RuSi in Pm-3m, I migration by the interstitial mechanism, at rest I takes a site of Si and pushes that atom out | RPBE on rescaled r2SCAN geometries (remark: not checked against measurements; the small cell strains the interstitial, raising its energy; the small cell strains the saddle, raising its energy) | 3D migration energy barrier E_m without zero-point correction 1.71 eV | E_m for 3D diffusion (incl. r2SCAN ZPE) 1.71 eV
cubic CoSi₂ in Fm-3m, interstitial Ar (Arᵢ) diffusion, stable configuration: substitutional Ar on the Co sublattice plus the ejected Co atom | PBEsol on rescaled r2SCAN geometries (remark: not checked against measurements; the small cell strains the saddle, raising its energy; an unconverged hop may be higher; a lower path may have been missed) | 3D migration energy barrier E_m without zero-point correction 2.86 eV | E_m for 3D diffusion (incl. r2SCAN ZPE) 2.85 eV
tetragonal IrO₂ in P4₂/mnm, interstitial P (Pᵢ) diffusion | r2SCAN (remark: not checked against measurements; reaching this path from the most stable site may cost more) | 3D migration energy barrier E_m without zero-point correction 2.94 eV | ZPE-corrected migration barrier for 3D diffusion 2.90 eV
orthorhombic NiSi in Pnma, interstitial B (Bᵢ) diffusion | r2SCAN (remark: not checked against measurements; the barrier for three-dimensional diffusion is at rougher settings; one hop wasn't confirmed by a DFT saddle, so a barrier may be higher) | 3D migration energy barrier E_m without zero-point correction 1.09 eV | ZPE-corrected migration barrier for 3D diffusion 1.07 eV
orthorhombic ZrSi₂ in Cmcm, interstitial C (Cᵢ) diffusion | r2SCAN+rVV10 on rescaled r2SCAN geometries (remark: not checked against measurements; the barrier for three-dimensional diffusion is at rougher settings; one hop wasn't confirmed by a DFT saddle, so a barrier may be higher) | 3D migration energy barrier E_m without zero-point correction 1.60 eV | E_m for 3D diffusion (incl. r2SCAN ZPE) 1.54 eV
Ti in P63/mmc, S migration by the interstitial mechanism | PBEsol on rescaled r2SCAN geometries (remark: not checked against measurements) | 3D migration energy barrier E_m without zero-point correction 1.40 eV | E_m for 3D diffusion (incl. r2SCAN ZPE) 1.37 eV
hexagonal VSi₂ in P6₂22, interstitial P (Pᵢ) diffusion, path involves Si kick-out, forming P_Si | r2SCAN (remark: not checked against measurements; a lower path may have been missed) | 3D migration energy barrier E_m without zero-point correction 1.49 eV | ZPE-corrected migration barrier for 3D diffusion 1.46 eV
trigonal Ta₂N in P-31m, interstitial Br (Brᵢ) diffusion | RPBE on rescaled r2SCAN geometries (remark: not checked against measurements; the lowest interstitial has a host atom off its site, which may take a high barrier to reach; in the undisturbed crystal it would dissolve less, bind to vacancies more strongly and perhaps move faster; the small cell strains the interstitial, raising its energy; the small cell strains the saddle, raising its energy; reaching this path from the most stable site may cost more) | 3D migration energy barrier E_m without zero-point correction 2.04 eV | E_m for 3D diffusion (incl. r2SCAN ZPE) 2.04 eV
cubic ZrC in Fm-3m, interstitial F (Fᵢ) diffusion, stable configuration: substitutional F on the C sublattice plus the ejected C atom | r2SCAN (remark: not checked against measurements; reaching this path from the most stable site may cost more) | 3D migration energy barrier E_m without zero-point correction 3.23 eV | ZPE-corrected migration barrier for 3D diffusion 3.25 eV
tetragonal Ti₂N in P4₂/mnm, interstitial P (Pᵢ) diffusion, stable configuration: substitutional P on the N sublattice plus the ejected N atom | r2SCAN (remark: not checked against measurements; the lowest interstitial has a host atom off its site, which may take a high barrier to reach; in the undisturbed crystal it would dissolve less, bind to vacancies more strongly and perhaps move faster; a lower path may have been missed; reaching this path from the most stable site may cost more) | 3D migration energy barrier E_m without zero-point correction 2.84 eV | ZPE-corrected migration barrier for 3D diffusion 2.82 eV
cubic W in Pm-3n, interstitial Br (Brᵢ) diffusion | PBEsol on rescaled r2SCAN geometries (remark: not checked against measurements; the small cell strains the saddle, raising its energy) | 3D migration energy barrier E_m without zero-point correction 0.80 eV | E_m for 3D diffusion (incl. r2SCAN ZPE) 0.78 eV
hexagonal Hf in P6₃/mmc, interstitial B (Bᵢ) diffusion | r2SCAN (remark: this method missed its lab check on diffusivities) | 3D migration energy barrier E_m without zero-point correction 2.21 eV | ZPE-corrected migration barrier for 3D diffusion 2.17 eV
cubic CoSi in P2₁3, interstitial S (Sᵢ) diffusion | r2SCAN (remark: not checked against measurements; the small cell strains the interstitial, raising its energy; the small cell strains the saddle, raising its energy) | 3D migration energy barrier E_m without zero-point correction 0.43 eV | ZPE-corrected migration barrier for 3D diffusion 0.40 eV
tetragonal RuO₂ in P4₂/mnm, interstitial S (Sᵢ) diffusion | RPBE on rescaled r2SCAN geometries (remark: not checked against measurements; run without spin, though r2SCAN would give the crystal moments; a lower path may have been missed) | 3D migration energy barrier E_m without zero-point correction 1.39 eV | E_m for 3D diffusion (incl. r2SCAN ZPE) 1.32 eV
tetragonal WSi₂ in I4/mmm, interstitial Cl (Clᵢ) diffusion | r2SCAN+rVV10 on rescaled r2SCAN geometries (remark: not checked against measurements) | 3D migration energy barrier E_m without zero-point correction 1.96 eV | E_m for 3D diffusion (incl. r2SCAN ZPE) 1.93 eV
cubic AlNi₃ in Pm-3m, interstitial Br (Brᵢ) diffusion, path involves Ni kick-out, forming Br_Ni | RPBE on rescaled r2SCAN geometries (remark: not checked against measurements; run without spin, though r2SCAN would give the crystal moments; the small cell strains the interstitial, raising its energy; the small cell strains the saddle, raising its energy) | 3D migration energy barrier E_m without zero-point correction 0.63 eV | E_m for 3D diffusion (incl. r2SCAN ZPE) 0.61 eV
Ta2C in P-3m1, O migration by the interstitial mechanism | r2SCAN+rVV10 on rescaled r2SCAN geometries (remark: not checked against measurements) | 3D migration energy barrier E_m without zero-point correction 4.78 eV | E_m for 3D diffusion (incl. r2SCAN ZPE) 4.72 eV
tetragonal TaTiN₂ in I4₁/amd, interstitial O (Oᵢ) diffusion, path involves N kick-out, forming O_N | r2SCAN (remark: not checked against measurements; the real crystal is probably full of vacancies, unlike this ideal one) | 3D migration energy barrier E_m without zero-point correction 1.05 eV | ZPE-corrected migration barrier for 3D diffusion 1.02 eV
hexagonal TiB₂ in P6/mmm, interstitial F (Fᵢ) diffusion | PBEsol on rescaled r2SCAN geometries (remark: not checked against measurements) | 3D migration energy barrier E_m without zero-point correction 2.38 eV | E_m for 3D diffusion (incl. r2SCAN ZPE) 2.36 eV
tetragonal Al₃Ru₂ in I4/mmm, interstitial P (Pᵢ) diffusion | r2SCAN (remark: not checked against measurements) | 3D migration energy barrier E_m without zero-point correction 2.41 eV | ZPE-corrected migration barrier for 3D diffusion 2.39 eV
cubic AlRh in Pm-3m, interstitial P (Pᵢ) diffusion | r2SCAN (remark: not checked against measurements; the small cell strains the interstitial, raising its energy; the small cell strains the saddle, raising its energy) | 3D migration energy barrier E_m without zero-point correction 0.59 eV | ZPE-corrected migration barrier for 3D diffusion 0.57 eV
cubic Ta in Im-3m, interstitial Br (Brᵢ) diffusion | PBEsol on rescaled r2SCAN geometries (remark: not checked against measurements) | 3D migration energy barrier E_m without zero-point correction 0.69 eV | E_m for 3D diffusion (incl. r2SCAN ZPE) 0.67 eV